Computed values

[optB86b-vdW on r2SCAN geometries] TaB2 (tantalum diboride) (space group P6/mmm, no. 191), rhodium diffusion via vacancies, substitutional on the Ta site, paired with V_Ta (remark: the same calculation in r2SCAN missed its lab check): Q at fixed vacancy concentration = 4.58 eV
[RPBE on r2SCAN geometries] VN (vanadium mononitride) (space group P-6m2, no. 187), iron diffusion via vacancies, substitutional on the N site, paired with V_N (remark: the same calculation in r2SCAN missed its lab check; an upper bound): Q at fixed vacancy concentration = 1.77 eV
[RPBE on r2SCAN geometries] MoP (molybdenum monophosphide) (space group P-6m2, no. 187), manganese diffusion via vacancies, substitutional on the P site, paired with V_P (remark: the same calculation in r2SCAN missed its lab check; an upper bound): Q at fixed vacancy concentration = 1.69 eV
[r2SCAN] RuTi (space group Pm-3m), Ge migration by the vacancy mechanism, on Ti's site, paired with a vacancy of Ti (remark: this method missed its lab check; an upper bound): Q at fixed vacancy concentration = 2.68 eV